With B2GP-PLYP-D3(BJ)//ωB97X-D3(BJ), we obtain for the gas-phase dissociative electron attachment e⁻ + Ta(NtBu)(NEtMe)2 → Ta(NEtMe)2⁻ + NtBu (remark: not checked against measurements; a ground state's spin is unsure; spin-contaminated) a 0 K thermochemical limit for the reaction of 6.25 eV.
Calculations on the gas-phase DI channel e⁻ + GeFBr3 → 2e⁻ + GeBr3⁺ + F with ωB97M-V//ωB97X-D3(BJ) (remark: not checked against measurements) yield a 0 K thermochemical limit for the reaction of 13.05 eV.
With rev-vdW-DF2, we obtain for an adatom of fluorine on the CoAl(110) surface terminated by a mixed aluminum–cobalt layer (1.5 fluorine atoms per square nanometre, energetically most favourable site) a Δr_max (host atoms) of 0.11 angstrom and an elastic energy of the host crystal of 0.12 eV.
With ωB97M-V//ωB97X-D3(BJ), we obtain for the reaction CoI(CO)2⁺(g) → Co(CO)2⁺(g) + I(g) (remark: not checked against measurements; a ground state's spin is unsure) an energy change on dissociation at 0 K of 0.99 eV.
Calculations on the gas-phase reaction SbH2Ph → SbH2 + Ph with ωB97M(2)//PBE0-D3(BJ) (remark: not checked against measurements) yield a bond strength as the dissociation enthalpy at T = 298 K of 285.5 kJ mol⁻¹.
Calculations on an O atom (bonded to 2 In, 1 Ga and 1 Zn; 3.18 Å from the defect) at an O vacancy holding one H (charge -1; as H on metal; the missing O was bonded to 2 In, 1 Ga and 1 Zn; nearest metals Ga at 1.8 Å, Zn at 1.9 Å, In at 2.3 Å, In at 3.5 Å and In at 3.6 Å) in non-crystalline InGaZnO4 formed by cooling at 270 kelvin per picosecond with HSE06 on r2SCAN geometries (remark: such values missed their lab check; a learned potential made the glass; metals trap two of the electrons, and in HSE06 such forms are almost never as stable as charge +1; includes a lasting rearrangement of the glass) yield an electric quadrupole coupling constant C_Q of the O-17 nucleus of 0.94 MHz.
Calculations on a junction of two Si-terminated CaF2-type CoSi2(111) electrodes separated by a layer of O with an areal density of 27.8 atoms nm⁻² (from bottom to top, no twist between close-packed directions, aligned leads) with r2SCAN + Landauer transport (remark: this method missed its lab check on sharp joins of pure metals; an idealized interface; may not be converged; tunneling, so only an order of magnitude; a lower structure may exist) yield a resistance–area product (RA) of 16500 fΩ m², a mean electron reflectivity of 100 % and a Landauer G/A of 6.059e-05 ×10¹⁵ S/m².
With ωB97M-V//r2SCAN+rVV10, we obtain for the reaction [C4H9S]* + HfCl4 → Cl* + [C4H9S]HfCl3 at a full inhibitor layer of butanethiol (bound by BuSH → C4H9S* + H*; 0.7 per nm²) on dried amorphous SiO2 surface exposing strained Si sites (free OH density 1.4 nm⁻²) (supercell area of 1.45 nm²) (remark: not checked against measurements; one patch of a glass that a learned potential made; the slab has a lower form) a transition-state energy relative to the separated reactants of 0.54 eV, a ΔE‡ (from the adsorbed state) of 1.70 eV, a reaction energy from the separated reactants to the adsorbed products of -0.23 eV and a reaction energy including product desorption, relative to the separated reactants of 0.72 eV.
Calculations on the H-transfer step from adsorbed CH2C(O)CHCHCH to the Mo(110) surface, CH2C(O)CHCHCH* → CH2C(O)CHCCH* + H* with optB88-vdW//rev-vdW-DF2 (remark: the same calculation in rev-vdW-DF2 missed its lab check) yield a forward activation barrier from the adsorbed reactant of 0.64 eV.
With transition-state theory on rev-vdW-DF2//r2SCAN+rVV10, we obtain for the reaction [CHO2]* + Ru(EtCp)2 → EtCp* + [CHO2]Ru(EtCp) (Ru(EtCp)2 = bis(ethylcyclopentadienyl)ruthenium) at a full inhibitor layer of HCOOH (bound by HCOOH + NH2* → CHO2* + NH3; 4.3 per nm²), less one molecule per cell, on amorphous Si3N4 with 4.3 NH2 and 4.3 NH per nm² (1.16 nm² cell, gas at 10 Pa) (remark: not checked against measurements; a higher saddle may lie on the way; crowded by its periodic images; from a constrained structure, not a true saddle; its edge-sharing tetrahedra may be unusually reactive; one patch of a glass that a learned potential made; the slab has a lower form; with estimated vibrations) a log10 of the net turnover frequency in s⁻¹ at 150 °C, neglecting competing reactions of -39.9, a log10 of the net turnover frequency in s⁻¹ at 250 °C, neglecting competing reactions of -32.6 and a log10 of the net turnover frequency in s⁻¹ at 350 °C, neglecting competing reactions of -27.6.
With r2SCAN+rVV10, we obtain for a surface Ir atom (bonded to H and 9 Ir; 1.2 Å below the adsorbate-free surface's top heavy atom) beside adsorbed atomic H on Ir(111) slab with a p(2×2) array of O adatoms in threefold fcc positions (¼ monolayer) (at a coverage of 0.98/nm²) an Ir-H bond distance of 1.59 angstrom and an Ir-Ir bond distance of 2.72 angstrom.
Calculations on I in place of one Rh atom 0.5 Å below the Si-terminated MnP-type RhSi(011) surface (axes b < a < c, I relaxes off the site) with RPBE on rescaled rev-vdW-DF2 geometries (remark: the same calculation in rev-vdW-DF2 missed its lab check on pure metals) yield a substitution energy ΔE_sub (I source: HI gas minus 0.5 H2, Rh sink: solid Rh) of 1.16 eV.